Compound; Space group; System; Functional; Dilatation at 13.8% applied strain in tension [%]; Dilatation at 15% applied strain in tension [%]; Dilatation at 17.5% applied strain in tension [%]; Dilatation at 20% applied strain in tension [%]
SnO; P4/nmm, tetragonal; litharge structure, in tension along [001], other stresses relaxed; r²SCAN+rVV10; 12.2; 13.3; 15.6; 17.8